First-principles data

- (010) Pt3Ni4 surface (Immm, no. 71), 3.6 Å film: WC (remark: doubtful: it includes the strain energy of another functional's geometry) surface energy 2.71 J/m²
- Hf4C3S (R-3m, no. 166): r2SCAN+D3(BJ) density of states within about 0.4 eV of the Fermi level 0.302 states/eV per atom
- CrOCl (Pmmn), sheet, 1 layer: r2SCAN+rVV10 cleavage energy 0.25 J/m²
- Y2Ni3TiGe4 (C222, no. 21): PBEsol density of states within about 0.4 eV of the Fermi level 0.508 states/eV per atom
- Zr3Ta2AlC2 (P3m1): SevenNet-0 (machine-learned potential) shear modulus (Hill average) 47.41 GPa, Young's modulus (Hill average) 126.9 GPa, elastic constant C11 202.9 GPa, elastic constant C12 99.67 GPa, elastic constant C13 93.58 GPa, elastic constant C33 198.0 GPa
- InSbTe3 (Pnma, no. 62), isolated sheet, 1 layer: r2SCAN+D3(BJ) mean electron mass 0.69 electron masses
- ordered IrAl0.5Ga0.5O4 (Imm2, no. 44): PBEsol energy of formation -1.53 eV per atom
- Y6PtZn5 (Cmmm, no. 65): PET-MAD-S 1.6 (machine-learned potential) energy of formation -0.57 eV per atom
- C14 Be2W (P63/mmc, no. 194), neutral H interstitial defect (H_i), 36-atom cell, Be-rich: HSE06 (remark: doubtful: it includes the strain energy of another functional's geometry) defect formation energy 0.57 eV
- wurtzite ZnTe (P63mc, no. 186), Zn-site Ag (Ag_Zn), 1 in 18: MACE-MPA-0 (machine-learned potential) substitution energy 1.03 eV
- GaAl7P8 (P3m1), neutral P vacancy (site 2 of 8), 48-atom cell, from the pure elements: WC (remark: doubtful: it includes the strain energy of another functional's geometry) defect formation energy 4.01 eV
- Cs2ZnSnSe4 (I-42m): r2SCAN+D3(BJ)+SOC mean electron mass 0.57 electron masses
- Ni2Co8Pt (C2/m, no. 12): r2SCAN density of states within about 0.4 eV of the Fermi level 0.847 states/eV per atom, spin polarisation near the Fermi level -69.72 %, largest spin moment on one atom 1.990 μB
- ordered Rb0.5K0.5SbS2 (C2, no. 5): B3LYP theoretical widest gap near the Fermi level 2.775 eV, theoretical gap between filled and empty levels 2.775 eV
- (110) In2HfCl2Br4 surface (C2/m, no. 12), 11.7 Å film: r2SCAN+SOC (remark: doubtful: it includes the strain energy of another functional's geometry) surface energy 0.04 J/m²
- Ba2AuO4 (I4/mmm), (001) surface, 19.3 Å film: r2SCAN+D3(BJ) density of states within about 0.2 eV of the Fermi level 0.086 states/eV per atom
- Fe3Co2 (P4/mmm), (110) surface, 7.9 Å film: PBEsol density of states within about 0.2 eV of the Fermi level 0.733 states/eV per atom, spin polarisation near the Fermi level -54.07 %, largest spin moment on one atom 2.869 μB
- Ga2Se5 (C2/m, no. 12), isolated sheet, 2 layers: LDA ionization potential 5.37 eV
- ordered Cd0.25Hg0.25Zn0.5Te (R3m, no. 160), Zn-site Ag (Ag_Zn) (site 2 of 2), 1 in 8: N12 (remark: doubtful: it includes the strain energy of another functional's geometry) substitution energy 1.01 eV
- L21 TaCo2Al, Ta-site Na (Na_Ta), 1 in 8: r2SCAN+rVV10 substitution energy 3.54 eV
- AcFBrI (R3m, no. 160), isolated sheet, 1 layer: r2SCAN+D3(BJ)+SOC cleavage energy 0.18 J/m²
- (110) TaAu4 surface (I4/mmm, no. 139), 8.2 Å film: r2SCAN theoretical band gap 0.00 eV
- (110) MoPt2Ag surface (P4/mmm, no. 123), 3.9 Å film: HSE06 theoretical band gap 0.00 eV
- La3ScO (Pm-3m, no. 221), neutral La vacancy (V_La), 35-atom cell: HSE06 density of states within about 0.4 eV of the Fermi level 0.805 states/eV per atom